Computed values

formula, space group, theory, result
HfPt2Cu, #139, DFT (r2SCAN), mean Bader atomic volume of hafnium 11.7 Å³; mean Bader atomic volume of platinum 19.1 Å³; mean Bader atomic volume of copper 11.8 Å³
La2RhGa, #11, DFT (r2SCAN), mean Bader atomic volume of lanthanum 25.2 Å³; mean Bader atomic volume of rhodium 27.3 Å³; mean Bader atomic volume of gallium 27.2 Å³
Tl4SeCl2, #122, r²SCAN+rVV10, mean Bader atomic volume of thallium 29.9 Å³; mean Bader atomic volume of selenium 33.5 Å³; mean Bader atomic volume of chlorine 28.6 Å³
Hg3Nb2(SO4)F10, #43, r²SCAN+rVV10, mean Bader atomic volume of mercury 25.8 Å³; mean Bader atomic volume of niobium 8.6 Å³; mean Bader atomic volume of sulfur 3.4 Å³; mean Bader atomic volume of oxygen 15.0 Å³; mean Bader atomic volume of fluorine 15.3 Å³
Rb3PbPu3Se8, #166, r²SCAN+rVV10, mean Bader atomic volume of rubidium 29.5 Å³; mean Bader atomic volume of lead 25.8 Å³; mean Bader atomic volume of plutonium 20.8 Å³; mean Bader atomic volume of selenium 38.4 Å³
Tl3Cd2MnF9, #164, r²SCAN+U, mean Bader atomic volume of thallium 27.6 Å³; mean Bader atomic volume of cadmium 13.5 Å³; mean Bader atomic volume of manganese 9.5 Å³; mean Bader atomic volume of fluorine 14.2 Å³
K2Ga2Sn, #139, DFT (r2SCAN), mean Bader atomic volume of potassium 26.1 Å³; mean Bader atomic volume of gallium 25.8 Å³; mean Bader atomic volume of tin 54.3 Å³
C4H4BrN2O3Rb, #14, r²SCAN+rVV10, mean Bader atomic volume of rubidium 27.1 Å³; mean Bader atomic volume of carbon 5.8 Å³; mean Bader atomic volume of oxygen 18.4 Å³; mean Bader atomic volume of nitrogen 13.7 Å³; mean Bader atomic volume of hydrogen 4.0 Å³; mean Bader atomic volume of bromine 41.1 Å³
Pd7InBi2Te2, #139, DFT (r2SCAN), mean Bader atomic volume of palladium 18.2 Å³; mean Bader atomic volume of indium 14.6 Å³; mean Bader atomic volume of bismuth 28.3 Å³; mean Bader atomic volume of tellurium 28.0 Å³
Ca2ZnMoO6, #14, DFT (r2SCAN), mean Bader atomic volume of calcium 11.3 Å³; mean Bader atomic volume of zinc 8.5 Å³; mean Bader atomic volume of molybdenum 8.3 Å³; mean Bader atomic volume of oxygen 12.7 Å³
W2RhIr5, #38, DFT (r2SCAN), mean Bader atomic volume of tungsten 12.1 Å³; mean Bader atomic volume of rhodium 13.6 Å³; mean Bader atomic volume of iridium 15.4 Å³
La3Ag4P4O2, #139, DFT (r2SCAN), mean Bader atomic volume of lanthanum 20.4 Å³; mean Bader atomic volume of silver 18.4 Å³; mean Bader atomic volume of phosphorus 21.9 Å³; mean Bader atomic volume of oxygen 13.5 Å³
MgRuAl, #107, DFT (r2SCAN), mean Bader atomic volume of magnesium 5.6 Å³; mean Bader atomic volume of ruthenium 29.8 Å³; mean Bader atomic volume of aluminum 10.7 Å³
SrMg2CrN4, Pmn21, DFT (r2SCAN), mean Bader atomic volume of strontium 17.5 Å³; mean Bader atomic volume of magnesium 5.5 Å³; mean Bader atomic volume of chromium 7.7 Å³; mean Bader atomic volume of nitrogen 18.2 Å³
Pt6B, C2/c, DFT (r2SCAN), mean Bader atomic volume of platinum 16.0 Å³; mean Bader atomic volume of boron 4.7 Å³
Ag6Au5In, #71, DFT (r2SCAN), mean Bader atomic volume of silver 16.3 Å³; mean Bader atomic volume of gold 19.5 Å³; mean Bader atomic volume of indium 16.8 Å³